r2SCAN+rVV10 predicts that a Cl atom (bonded to 2 Zn of the surface) of reacted HCl (split into Cl (on Zn) and H (on O)) on clean amorphous InGaZnO<sub>4</sub> surface (at a coverage of 0.86/nm²) (remark: one small patch, and a learned potential made the glass; other products may be lower) has a d<sub>min</sub>(Cl_ads–Zn_surf) of 2.31 Å, a distance from Cl to the farthest surface Zn atom bonded to it of 2.40 Å and a vertical position with respect to the top non-H surface atom prior to adsorption of 0.3 Å. DFT (PBEsol) gives O on P's site in zinc-blende BP (F-43m) (charge -1, O relaxed off the site) (remark: from a small supercell, whose images affect the defect strongly) a smallest eigenvalue of the on-site force-constant matrix of O of 4.2 eV/Å², an on-site force constant of O along the intermediate principal axis of 8.1 eV/Å² and an O self-force constant along the stiffest principal axis of 28.2 eV/Å². PBEsol on r2SCAN+rVV10 geometries gives a short-circuited TiN(111)/Al<sub>0.67</sub>Sc<sub>0.33</sub>N(0001)/TiN(111) capacitor with a wurtzite film and Ti-terminated electrodes (8 cation planes thick, ordered alloy with zigzag chains of the rarer cation, rock-salt TiN strained to fit the film, abrupt single-domain model, with 1/3 N removed for each outermost cation at its top interface) (remark: not checked against measurements; the electrode is strained by up to 5.6%; a band edge may be pinned at the Fermi level) a ΔΦ<sub>Bn</sub> (mean of top and bottom interfaces, up minus down polarization) of -0.47 eV. r2SCAN + SOC predicts that YCoC<sub>2</sub> (Amm2) (relaxed using the r2SCAN functional, a the shortest axis and c the longest) has a Sharvin conductance per unit area through the (001) plane of 0.219 ×10¹⁵ S/m², a Sharvin conductance per unit area through the (100) plane of 0.312 ×10¹⁵ S/m², a Sharvin conductance per unit area through the (010) plane of 0.228 ×10¹⁵ S/m², a Sharvin conductance per unit area through the (110) plane of 0.287 ×10¹⁵ S/m², a Sharvin conductance per unit area through the (101) plane of 0.297 ×10¹⁵ S/m² and a Sharvin conductance per unit area through the (011) plane of 0.253 ×10¹⁵ S/m². HISS predicts that N on O's site in amorphous In-Ga-Zn oxide (In:Ga:Zn = 5:1:3) (at an O site originally bonded to Ga at 1.88 Å, In at 2.16 Å, In at 2.18 Å, In at 2.23 Å, Fermi level at the conduction band minimum, against ½N2 and ½O2) (remark: a learned potential made the glass; not checked against measurements, and a related check on crystals missed; one site in one model) has a formation energy of the defect in the +1 charge state of 6.11 eV and a formation energy of the defect in the -1 charge state of 4.49 eV. r2SCAN molecular dynamics predicts that a primary knock-on silicon atom in Si (elemental silicon) (Fd-3m) (PKA coordinated by 4 Si, 144-atom supercell, 0 K, recoil direction [-0.33 -0.95 -1], 49° from the direction to a bonded neighbor, impact parameter 0.9 Å with the Si atom 3.7 Å ahead) (remark: not checked against measurements; may be too low, as the damage wasn't relaxed) has a displacement threshold energy E<sub>d</sub> for creating a stable defect of any kind of 11.4 eV and an E<sub>d</sub> (Frenkel defect, not necessarily of the primary knock-on atom) of 11.4 eV. r2SCAN meta-GGA predicts that nitrogen substituting for oxygen in amorphous indium gallium oxide with In:Ga = 1:1 (in place of an O atom that had three Ga nearest neighbors at 1.85, 1.88 and 2.04 Å) (remark: a learned potential made the glass; not checked against measurements, and a related check on crystals missed; the RPA puts such levels lower in energy; one site in one model) has a (+/−) charge transition level below the CBM of 0.33 eV. DFT (PBEsol) gives a single Cu adatom on Rh(111) under 1.5% of biaxial compression (remark: not checked against measurements) a ΔE<sub>hop</sub>, easy direction of 0.117 eV. HSE06 ΔSCF on r2SCAN geometries gives a Ga atom (with a share of the trapped electrons; neighbours O at 1.88, 1.91 and 1.91 Å; nearest metal In at 2.60 Å; 4.47 Å from the defect) at interstitial H (charge -1; as a hydroxyl; nearest metals Zn at 2.4 Å, In at 2.7 Å, Ga at 2.7 Å, Zn at 2.7 Å and In at 2.8 Å) in a-InGaZnO (In:Ga:Zn = 1:3:2) (remark: not checked against measurements; a learned potential made the glass; metals trap two of the electrons, and in HSE06 such forms are almost never as stable as charge +1; includes a lasting rearrangement of the glass; without the cell's charged background, about 0.2 eV higher per unit of positive charge) a Ga 2p core-level binding energy shift relative to the Ga average in the defect-free film of -0.77 eV. RPBE//rev-vdW-DF2 predicts that the acac-release step SiH<sub>3</sub>OC(CH<sub>3</sub>)(CHC(CH<sub>3</sub>)(O))* ⟶ acac* + SiH<sub>3</sub>* at the Co(0001) surface (acac: acetylacetonate) (remark: a lower, chelated state may have been missed; the path may rise further; it probably has a faster way to split; only an estimate, as no saddle converged; further bonds break past the saddle; the reactant is unbound in this method, so this means little; the top lies below the separated reactants or products) has a forward activation barrier from the adsorbed reactant of -0.36 eV. r2SCAN-D4/SMD//B3LYP-D4 gives OH⁻ attack on a GeH<sub>2</sub>(OH)-TeGeH<sub>3</sub> cluster representing GeTe with Ge–Te bond rupture in aqueous medium (3 extra explicit H2O, [etchant] = 1 M, direct route, no adduct) (remark: this method missed its lab check; the change with temperature is unreliable) a log10 of the pseudo-first-order Eyring rate constant per bond in s⁻¹ at 80 °C and 1 mol/L etchant of 5.0. HSE06 hybrid DFT predicts that Zr on the Al site (Zr<sub>Al</sub>) in AlN (aluminium nitride) (remark: this method missed its lab check on levels) has a free-to-bound emission linewidth at 300 K (hole capture in charge state 0) of 0.62 eV. rev-vdW-DF2 gives CH<sub>3</sub>CHOH adsorbed on the Cu(111) surface a net Bader charge of the adsorbate of -0.18 e, an adsorption-induced work function shift Δφ for a surface area of 0.9 nm² per adsorbate of -0.54 eV and a wavenumber of the stiffest harmonic adsorbate mode of 3548 cm-1. HSE06-D3(BJ)//r2SCAN+rVV10 gives the reaction O-H* + Ru(PhEt)(Et-chd) → O-Ru(PhEt)(Et-chd·H)* (Ru(PhEt)(Et-chd) = (1-ethyl-1,4-cyclohexadiene)(ethylbenzene)ruthenium) at a full inhibitor layer of (dimethylamino)trimethylsilane (bound by SiMe3(NMe2) + H* → SiC3H9* + C2H7N; 0.7 per nm²) on methylated amorphous SiO<sub>2</sub> with 2.8 × 10¹⁴ Si-CH<sub>3</sub>/cm² and 1.4 × 10¹⁴ OH/cm² (SiOCH model) (1.45 nm² surface unit cell) (remark: not checked against measurements; a spectator ligand has slipped on or left its metal; one patch of a glass that a learned potential made; the slab may have a lower form) a transition-state energy relative to the separated reactants of 1.37 eV and a shift of the transition-state energy by the inhibitor, inhibited less uninhibited surface, each at its best site of 0.87 eV. r2SCAN+rVV10 predicts that PhSH adsorbed on β-Si3N4(0001) with 6.0 F and 6.0 NH per nm² (0.67 intact molecules per nm²) has a net Bader charge of the adsorbate of 0.05 e and a vacuum level shift upon adsorption of -0.11 eV. B2GP-PLYP-D3(BJ)//ωB97X-D3(BJ) predicts that the gas-phase dissociation SnEt2Cl2 → SnEtCl2 + C2H5 (remark: not checked against measurements) has a dissociation energy at 0 K of 2.66 eV. ωB97M-V/SMD//B3LYP-D4 gives the aqueous cleavage of the Si-O bond of SiF3-OSiH3 (a cluster model of SiO2) by HF (3 further explicit waters, etchant at 1 mol/L, associative path) (remark: this method missed its lab check) a ΔG‡(25 °C, largest rise from reactants or any earlier minimum) of 33.7 kJ/mol, a log10 of the pseudo-first-order Eyring rate constant per bond in s⁻¹ at 25 °C and 1 mol/L etchant of 6.9 and a base-10 logarithm of the second-order rate constant per bond in L/(mol·s) from the Eyring equation at 25 °C and infinite dilution of 6.9. transition-state theory on r2SCAN+rVV10 gives the ligand transfer F* + BCl3 → Cl* + BFCl2, which hands Cl to a top Al atom (originally bonded to 3 O and 3 F) on fluorinated (0001)-oriented alpha-phase Al<sub>2</sub>O<sub>3</sub>, fluorine areal density 15.3×10¹⁴ cm⁻² (surface unit cell of 1.37 nm²) (remark: this method missed its lab check on barriers; a surface atom is also pulled from its site) a log10 r (r in s⁻¹ per free site) from the gas phase at 1 Torr, 150 °C of -27.8, a log10 r (r in s⁻¹ per free site) from the gas phase at 1 Torr, 250 °C of -22.1, a log10 r (r in s⁻¹ per free site) from the gas phase at 1 Torr, 350 °C of -18.2, a log10(k/s⁻¹) from the adsorbed state at 150 °C of -20.1, a log10(k/s⁻¹) from the adsorbed state at 250 °C of -13.9 and a log10(k/s⁻¹) from the adsorbed state at 350 °C of -9.8. RPBE//rev-vdW-DF2 predicts that CH<sub>3</sub>CH<sub>2</sub>C* → CH<sub>3</sub>CHC* + H* on Ni/Si-terminated NiSi(111) has a forward activation barrier from the adsorbed reactant of 0.87 eV. r2SCAN meta-GGA gives N at the coincidence interface of Rh(111) with N-terminated WC-type TaN(0001) (1 solute per 1.00 nm², 16:13 surface unit cell match, twist angle 13.9°, TaN strain 1.5% and 1.5%) (remark: not checked against measurements; an idealized interface, with no sites tried inside the TaN; the host has moments that may be an artifact; the fracture surfaces are metastable) an E<sub>seg</sub>^FS, interstitial solute from bulk Rh to the TaN fracture surface (negative = bound) of -0.68 eV. r2SCAN meta-GGA gives molecular O<sub>2</sub> at an interstitial site in a-Ga-Zn-O (Ga:Zn atomic ratio 1:2) (adjacent to a void, where the charge 0 state is a triplet O<sub>2</sub> molecule with no metal bound to either O) (remark: a learned potential made the glass; not checked against measurements, and a related check on crystals missed; one site in one model; includes a lasting rearrangement of the glass) a (0/2−) charge transition level below the CBM of 0.42 eV and a (−/2−) charge transition level below the CBM of 0.50 eV. r2SCAN with HSE06 band edges predicts that vanadium on the Ti site in rutile (titania) (remark: such peaks were too low in GaN; this method missed its lab check on levels) has a free-to-bound emission peak (radiative hole capture, initial q = 0) of 1.04 eV. HSE06 on r2SCAN geometries gives a Zn atom (bonded to 3 O and 1 H; to 4 O without the defect; 1.77 Å from the defect) at an O vacancy holding two H (charge +2; as one H on metal and a hydroxyl; the missing O was bonded to 4 Zn; nearest metals Zn at 2.1 Å, Zn at 2.2 Å, Zn at 2.3 Å, Zn at 2.8 Å and Zn at 3.7 Å) in a-Ga-Zn-O (cation ratio Ga:Zn = 1:5) (remark: such values missed their lab check; a learned potential made the glass) a C_Q(⁶⁷Zn) of -22.9 MHz. DFT-LDA gives tetragonal HfO<sub>2</sub>:Si (P42/nmc, Si at 6.25% of cations) (lattice-matched to the polar phase's (001) plane under +3% biaxial strain, own minimum-energy orientation, cation disorder from a single Hf<sub>30</sub>Si<sub>2</sub>O<sub>64</sub> SQS) (remark: the same calculation in r2SCAN+rVV10 missed its lab check; the tetragonal cell is distorted, and is tetragonal only on average) an energy relative to the monoclinic film of 61.2 meV per formula unit. r2SCAN meta-GGA gives an O atom (bonded to 4 In; 2.88 Å from the defect) at interstitial H (charge -1; as H on metal; nearest metals In at 1.9 Å, In at 2.1 Å, In at 2.9 Å, In at 3.0 Å and Zn at 3.4 Å) in amorphous In-Ga-Zn oxide (In:Ga:Zn = 4:1:1) (remark: not checked against measurements; a learned potential made the glass; usually not the lowest form at this charge; without the cell's charged background, about 0.2 eV higher per unit of positive charge; with the core hole its sign may differ) an initial-state ΔBE(O 1s) vs. the O mean in the defect-free film of 0.23 eV and an initial-state contribution to the O 1s binding energy shift, referenced to the same atom with no defect present of -0.39 eV. B2GP-PLYP-D3(BJ)//ωB97X-D3(BJ) gives electron-impact cracking of CoCl<sub>2</sub>(NH<sub>2</sub>) gas to CoCl<sub>2</sub>⁺ + NH<sub>2</sub> + 2e⁻ (remark: not checked against measurements; an electronic state is unsure) a reaction threshold energy from thermochemistry at 0 K of 11.63 eV. HSE06 on r2SCAN+rVV10 geometries gives the 180° domain wall on (010) in polar orthorhombic (Pca21) ZrO<sub>2</sub> (with the tetragonal pattern reversed and the polar layers in register, which is locally Pbca, strained across the polar axis by +3% along a and 0% along b) (remark: not checked against measurements) a domain wall energy per unit area of 61.8 mJ/m² and an E<sub>m</sub> of the whole wall for one step, with O retained in its cation tetrahedron of 555.3 mJ/m². LC-ωPBE-D3(BJ)/SMD//B3LYP-D4 gives the Hf-O bond-breaking step in wet etching of HfO<sub>2</sub> (modeled by the Hf(OH)<sub>3</sub>-OHf(OH)<sub>3</sub> cluster) by liquid water (extra explicit H2O: 3, medium: pure water, reaction: hydrolysis) (remark: this method missed its lab check; includes the metal's uptake of water; the metal may hold too few waters; forms with a further bridge, which can be much lower, were left out) a relative Gibbs energy of the pre-reactive complex (25 °C, separated reactants as zero) of -109.7 kJ/mol, a Gibbs free energy of activation for Hf–O bond cleavage at 25 °C relative to the separated reactants of -44.4 kJ/mol and a product-complex free energy at 25 °C, referenced to the free reactants of -67.0 kJ/mol. r2SCAN-D4//ωB97X-D3(BJ) gives the AsH⁺ + Br + 2e⁻ channel in electron ionization of gaseous AsHBr (remark: not checked against measurements) a reaction threshold energy from thermochemistry at 0 K of 12.51 eV. ωB97M-V//ωB97X-D3(BJ) gives electron-impact cracking of Nb(OH)<sub>2</sub> gas to Nb(OH)⁺ + OH + 2e⁻ (remark: not checked against measurements) a reaction threshold energy from thermochemistry at 0 K of 11.98 eV. rev-vdW-DF2 on r2SCAN+rVV10 geometries predicts that the reaction Hf-O + HBr → Hf-Br + H-O of one molecule with one Hf-O bond in HfO<sub>2</sub> glass (one 2.17 Å bond, chosen for its low-lying saddle point, between the attacked Hf (bonded to 7 O) and the leaving O (bonded to 4 Hf, at 101°, 106° and 130° to the bond)) (remark: the same calculation in r2SCAN+rVV10 missed its lab check on reaction energies; a learned potential made the glass; other bonds change too; the search is unsure in glasses with a metal; the molecule splits at another bond first; the attacked bond doesn't fully break) has a Δ<sub>r</sub>E relative to the infinitely separated molecule and glass, negative if exoergic of 1.34 eV. ωB97M-V/C-PCM//B3LYP-D4 gives the aqueous oxidation of the Si-Si bond of Si(AsH2)(SiH3)(OH)-SiH3 (a cluster model of silicon with arsenic) by peracetic acid (multistep oxidation in 1 M etchant with 3 extra explicit solvent waters) (remark: this method missed its lab check) a ΔG‡(25 °C, largest rise from reactants or any earlier minimum) of 92.5 kJ/mol and a log10 of the pseudo-first-order Eyring rate constant per bond in s⁻¹ at 25 °C and 1 mol/L etchant of -3.4.